First-principles data

formula, system, functional, remark, energy relative to AbbA BccB stacking [meV per unit cell], interlayer spacing between the facing atomic planes [Å]
a parallel bilayer of InSe in AbbA AbbA stacking, "at -1% biaxial strain, sites lettered from the bottom, anions in capitals", r²SCAN+rVV10, not checked against measurements, 81.37, 3.872
a bilayer of GaSe-type In2SSe (Se-In-In-S from the bottom) on InSe in AbbA CaaC stacking, "sites lettered from the bottom, anions in capitals, strained to a common lattice", optB86b-vdW, not checked against measurements; sensitive to the choice of valence shells, -0.39, 3.028